{"formula": "4H-SiC", "case": "Hg_Si defect, 4H polytype, charge 0, spin 1, on the hexagonal site of Si, about Cs symmetry, nucleus: C with 3 Si at 1.84 to 1.86 Å and 1 Hg at 2.19 Å, 3.54 Å from the atom with the most spin, mean of 2 alike", "xc": "r2SCAN on HSE06 geometries", "remark": "in a test radical the isotropic part was over 25% off the all-electron value", "isotropic ¹³C hyperfine coupling a [MHz]": 27.9, "axial ¹³C hyperfine coupling b (A∥ = a + 2b) [MHz]": 16.9}
{"formula": "diamond (C)", "case": "Mg_C–H_i pair, charge +1, spin 1, about C3v symmetry, nucleus: C with 1 H at 1.01 Å and 3 C at 1.51 Å, 2.94 Å from the atom with the most spin", "xc": "DFT-HSE06", "isotropic ¹³C hyperfine coupling a [MHz]": -8.47, "axial ¹³C hyperfine coupling b (A∥ = a + 2b) [MHz]": -0.46, "net spin on the atom (in its Voronoi cell) [electrons]": -0.005, "net s spin on the atom (in its PAW sphere) [electrons]": -0.002, "net p spin on the atom (in its PAW sphere) [electrons]": -0.005}